First-principles data

HSE06 run on κ-alumina finished: calculated band gap = 7.01 eV [experimental value: Al2O3 (hR10, R-3c): band gap = 8.7 eV (ceramic, >99% purity)]
HSE06 run on hexagonal FeNbS4 in P-6m2 finished: calculated band gap = 0.00 eV
HSE06 run on 2H-SiC in P63mc finished: calculated band gap = 3.32 eV [experimental value: band gap = 3.2 eV (2H)]
HSE06@PBE run on rhombohedral BiAlO3 in R3m finished: calculated band gap = 4.00 eV
r2SCAN run on monoclinic YSc2GaN4 in C2/m, -2.4% strain applied along the [001] axis finished: calculated band gap = 0.73 eV
RPBE run on hexagonal VBC in P-6m2, under biaxial strain of +1.2% in the (11-20) plane finished: calculated band gap = 0.00 eV
PBEsol run on monoclinic InAlO3 in C2/m finished: calculated band gap = 2.08 eV
PBEsol run on GaAlTe3 in Imma finished: calculated band gap = 0.00 eV
PBE+D3(BJ) run on cubic Mg2CdPb in F-43m, lattice fixed to that of Li2CdPb finished: calculated band gap = 0.00 eV
r2SCAN run on WMo3N2 in Cm, -3% biaxial strain in the (001) plane finished: calculated band gap = 0.00 eV
HSE06 run on rhombohedral ordered RuGe0.75Si0.25 in R3 (remark: doubtful: the step to a band edge, which was taken from another method's bands, may not hold here) finished: calculated band gap = 0.58 eV
HSE06 run on MoSeTe, sheet (remark: doubtful: the gap is so narrow that the bands may be crossed or inverted) finished: calculated band gap = 0.09 eV
PBE run on orthorhombic W2Mo in Fmmm, -3% strain applied along the [100] axis finished: calculated band gap = 0.00 eV
GW (G₀W₀@PBEsol) run on 3C-germanium carbide, under biaxial strain of -1.5% in the (110) plane finished: calculated band gap = 2.15 eV
GLLB-SC run on orthorhombic ordered Ba0.5Sr0.5TiO3 in Amm2 finished: calculated band gap = 4.05 eV [experimental value: Ba0.5Sr0.5TiO3 (alloy, Pm-3m): optical gap = 3.05 eV (film, spin-coated at 5500 rpm on Si, annealed at 850 C, Tauc plot from reflectance)]
PBE+D3(BJ) run on orthorhombic ordered Sn0.25Ge0.5Si0.25O2 in Imm2, under biaxial strain of +1.5% in the (100) plane finished: calculated band gap = 1.49 eV